Within DD-r2SCAN, Ir incorporated on the Ti sublattice (Ir_{Ti}) in tetragonal strontium titanate (net spin 3 μB at charge +2 and 2 μB at charge +1) (remark: depends on the cell's size; may include a distortion of the host itself) is found to have a mass-weighted displacement ΔQ between the charge states (+2/+1) of 1.61 amu^½ Å and a largest displacement of an atom between the charge states (+2/+1) of 0.08 Å.
Within HISS, Re incorporated on the Al sublattice (Re_{Al}) in alpha-alumina [R-3c] (net spin 0 μB at charge +4 and 1 μB at charge +3) (remark: an unsure charge correction) is found to have a mass-weighted displacement ΔQ between the charge states (+4/+3) of 1.23 amu^½ Å and a largest displacement of an atom between the charge states (+4/+3) of 0.12 Å.
The Zr–vacancy complex (Zr_{Ga}–V_{Ga}) in β-gallium oxide (on the Ga site with 4 O neighbours at a mean 1.84 Å and the Ga site with 4 O neighbours at a mean 1.84 Å, net spin 1 μB at charge +1 and 2 μB at charge 0, in a metastable form at charge +1) was studied in HISS (remark: it has rearranged away from the named sites; one charge is never the lowest (negative U); may be a broken-symmetry spin state; its two charges lie on unlike sites), where its mass-weighted displacement ΔQ between the charge states (+1/0) equals 3.08 amu^½ Å and its largest displacement of an atom between the charge states (+1/0) equals 0.22 Å.
Within HSE, interstitial O near the interface of amorphous HfO2 on amorphous InGaZn4O7 (0.5 Å into the amorphous InGaZn4O7 from interface 1, bonded to 2 O at charge +2, bonded to 2 Hf + 1 Zn at charge -2) (remark: one site in one model; a metastable level; its depth differs with its charge; this method missed its lab check; includes rebonding) is found to have a mass-weighted displacement ΔQ between the charge states (+2/+1) of 18.8 amu^½ Å.
Within HISS, Zn incorporated on the Hf sublattice (Zn_{Hf}) in zircon-type hafnium silicate (net spin 1 μB at charge +1 and 0 μB at charge 0) (remark: the same atoms are lower as another defect) is found to have a mass-weighted displacement ΔQ between the charge states (+1/0) of 3.47 amu^½ Å and a largest displacement of an atom between the charge states (+1/0) of 0.24 Å.
The Be–Mg complex (Be_{Ga}–Mg_{Ga}) in gallium nitride (net spin 1 μB at charge -1 and 0 μB at charge -2) was studied in HISS (remark: the pair isn't bound at some charges), where its mass-weighted displacement ΔQ between the charge states (-1/-2) equals 1.66 amu^½ Å and its largest displacement of an atom between the charge states (-1/-2) equals 0.15 Å.
Within HSE, the Si–H complex (Si_{C}–H_{i}) in 4H-silicon carbide [P6_3mc] (on the hexagonal site of C, net spin 0 μB at charge +1 and 1 μB at charge 0, in a metastable form at charge +1) (remark: one charge is never the lowest (negative U)) is found to have a mass-weighted displacement ΔQ between the charge states (+1/0) of 1.76 amu^½ Å and a largest displacement of an atom between the charge states (+1/0) of 1.25 Å.
Within HISS, Ni incorporated on the B sublattice (Ni_{B}) in zinc-blende boron arsenide (net spin 2 μB at charge -1 and 1 μB at charge -2) is found to have a mass-weighted displacement ΔQ between the charge states (-1/-2) of 1.68 amu^½ Å and a largest displacement of an atom between the charge states (-1/-2) of 0.11 Å.
Os on Cd's site in zinc-blende CdTe [F-43m] (net spin 2 μB at charge 0 and 3 μB at charge -1) was studied in r²SCAN (remark: the spin is unsure), where its mass-weighted displacement ΔQ between the charge states (0/-1) equals 4.42 amu^½ Å and its largest displacement of an atom between the charge states (0/-1) equals 0.14 Å.
A Ge-site vacancy (V_{Ge}) in rutile germanium dioxide (net spin 2 μB at charge 0 and 1 μB at charge -1) was studied in HSE (remark: the same atoms are lower as another defect), where its mass-weighted displacement ΔQ between the charge states (0/-1) equals 2.24 amu^½ Å and its largest displacement of an atom between the charge states (0/-1) equals 0.16 Å.
the arsenic vacancy near the interface between HfO2 and Ga-terminated GaAs(001) (1.8 Å into the GaAs from interface 1, the upper cation-terminated (001) face of GaAs against HfO2, at a site bonded to 4 Ga) was studied in HSE (remark: one site in one model; this method missed its lab check; includes rebonding), where its mass-weighted displacement ΔQ between the charge states (+3/+1) equals 15.3 amu^½ Å.
C interstitial near the nitrided SiO2/4H-SiC interface on the polar faces (1.2 Å into the amorphous SiO2 from interface 1, the Si face, (0001), of 4H-SiC against nitrided SiO2, bonded to 1 C + 1 H at charge +2, bonded to 1 C + 1 H + 2 Si at charge -2) was studied in HSE (remark: one site in one model; the defect moves or rebonds away from this site; this method missed its lab check; includes rebonding), where its mass-weighted displacement ΔQ between the charge states (0/-2) equals 11.6 amu^½ Å.
Within HISS, the P–P complex (P_{Si}–P_{Si}) in alpha-quartz silica (net spin 1 μB at charge +1 and 0 μB at charge 0) (remark: one charge is never the lowest (negative U)) is found to have a mass-weighted displacement ΔQ between the charge states (+1/0) of 4.77 amu^½ Å and a largest displacement of an atom between the charge states (+1/0) of 0.68 Å.
Within HSE, Be on C's site next to O on C's site in C [Fd-3m] (net spin 0 μB at charge 0 and 1 μB at charge -1) is found to have a mass-weighted displacement ΔQ between the charge states (0/-1) of 1.52 amu^½ Å and a largest displacement of an atom between the charge states (0/-1) of 0.28 Å.
Within HSE, interstitial H near the interface of amorphous SiO2 on β-Ga2O3(010) (3.4 Å into the amorphous SiO2 from interface 1, bonded to 1 O at charge +1, bonded to 1 Si at charge -1) (remark: one site in one model; one charge is only metastable; its depth differs with its charge; this method missed its lab check; includes rebonding) is found to have a mass-weighted displacement ΔQ between the charge states (+1/0) of 4.4 amu^½ Å.
Within HSE, a hafnium–oxygen divacancy (V_{Hf}–V_{O}) in baddeleyite-type hafnium oxide (on the O site with 3 Hf neighbours at a mean 2.08 Å, net spin 1 μB at charge -1 and 0 μB at charge -2) (remark: one charge is never the lowest (negative U)) is found to have a mass-weighted displacement ΔQ between the charge states (-1/-2) of 3.48 amu^½ Å and a largest displacement of an atom between the charge states (-1/-2) of 0.34 Å.
Within HSE, the Ge–Hf complex (Ge_{Si}–Hf_{Si}) in β-silicon nitride (net spin 1 μB at charge -1 and 0 μB at charge -2, in a metastable form at charge -1) (remark: it has rearranged away from the named sites; one charge is never the lowest (negative U)) is found to have a mass-weighted displacement ΔQ between the charge states (-1/-2) of 15.67 amu^½ Å and a largest displacement of an atom between the charge states (-1/-2) of 1.08 Å.
Pd incorporated on the Zr sublattice (Pd_{Zr}) in baddeleyite (zirconia) (net spin 2 μB at charge +2 and 1 μB at charge +1, in a metastable form at charge +1) was studied in HSE (remark: the same atoms are lower as another defect), where its mass-weighted displacement ΔQ between the charge states (+2/+1) equals 2.62 amu^½ Å and its largest displacement of an atom between the charge states (+2/+1) equals 0.17 Å.
Within r²SCAN, interstitial N next to interstitial O in diamond cubic Si [Fd-3m] (net spin 0 μB at charge +1 and 1 μB at charge 0) (remark: one charge is never the lowest (negative U)) is found to have a mass-weighted displacement ΔQ between the charge states (+1/0) of 4.65 amu^½ Å and a largest displacement of an atom between the charge states (+1/0) of 0.78 Å.
the O interstitial near the interfaces of a Hf0.5Zr0.5O2/SiO2/Si(001) gate stack (0.7 Å into the amorphous SiO2 from interface 2, the first interface of SiO2 with Hf0.5Zr0.5O2, bonded to 1 Hf + 2 Zr at charge 0, bonded to 1 Hf + 2 Si at charge -2) was studied in HSE (remark: one site in one model; a metastable level; the defect moves or rebonds away from this site; its depth differs with its charge; this method missed its lab check; includes rebonding), where its mass-weighted displacement ΔQ between the charge states (0/-1) equals 17.8 amu^½ Å.
Within DD-r2SCAN, interstitial Al in wurtzite AlN [P63mc] (net spin 1 μB at charge 0 and 0 μB at charge -1, in a metastable form at charge 0) is found to have a mass-weighted displacement ΔQ between the charge states (0/-1) of 4.82 amu^½ Å and a largest displacement of an atom between the charge states (0/-1) of 0.47 Å.
Mn incorporated on the Ti sublattice (Mn_{Ti}) in anatase titanium dioxide [I4_1/amd] (net spin 4 μB at charge -1 and 5 μB at charge -2) was studied in r²SCAN (remark: one charge would lose its carrier to a band), where its mass-weighted displacement ΔQ between the charge states (-1/-2) equals 2.19 amu^½ Å and its largest displacement of an atom between the charge states (-1/-2) equals 0.26 Å.
Within DD-r2SCAN, Re incorporated on the In sublattice (Re_{In}) in indium phosphide (net spin 2 μB at charge +2 and 1 μB at charge +1) is found to have a mass-weighted displacement ΔQ between the charge states (+2/+1) of 1.46 amu^½ Å and a largest displacement of an atom between the charge states (+2/+1) of 0.04 Å.
interstitial hydrogen near the interface between amorphous HfO2 and the underlying amorphous In2O3 (2.3 Å into the amorphous In2O3 from interface 1, bonded to 1 O at charge +1, bonded to 2 In at charge -1) was studied in HSE (remark: one site in one model; one charge is only metastable; includes a wider rearrangement of the stack; its depth differs with its charge; this method missed its lab check; includes rebonding), where its mass-weighted displacement ΔQ between the charge states (+1/-1) equals 26.4 amu^½ Å.